Computed values

SbTeI (antimony telluroiodide) (C2/m), carriers: electrons | HSE | minimum eigenvalue of the electron effective mass tensor at the HSE06 level: 0.17 m0 | HSE06 conduction-band effective mass in the heavy-mass direction: 1.69 m0 | assured conduction-band density of states effective mass at the HSE06 level: 0.57 m0 | electron Fermi-surface complexity factor calculated with the HSE06 hybrid functional: 2.6 | assured n-type complexity factor calculated with the HSE06 hybrid functional: 2.6 | minimum vertical separation between the two lowest conduction bands near the CBM (HSE06): 0.87 eV